Simulation summary

Calculations on the gas-phase dissociative ionization e⁻ + ZrPh(OMe)3 → ZrPh(OMe)2 + OCH3⁺ (rearranged) + 2 e⁻ with B2GP-PLYP-D3(BJ)//ωB97X-D3(BJ) (remark: not checked against measurements) yield a thermochemical threshold at 0 K of 12.33 eV.